When an O atom (bonded to 2 Ga and 1 Zn; 2.30 Å from the defect) at an O vacancy holding one H (charge +1; as H on metal; the missing O was bonded to 2 Ga and 1 Zn; nearest metals Ga at 1.7 Å, Zn at 1.8 Å, Ga at 2.1 Å, Zn at 3.6 Å and In at 3.6 Å) in melt-quenched amorphous InGaZnO4 (quench rate 3 K/ps) is calculated with HSE06 on r2SCAN geometries (remark: such values missed their lab check; a learned potential made the glass; includes a lasting rearrangement of the glass; the sign means little, as η is near 1), the quadrupole coupling C_Q of ¹⁷O is 6.28 MHz.